First-principles data

crystal; symmetry; method; result
TiVMn₃; P4/nmm, #129; r²SCAN; E_f -0.14 eV/atom
wurtzite MgS; -; DD-RSH-CAM; computed bandgap 5.60 eV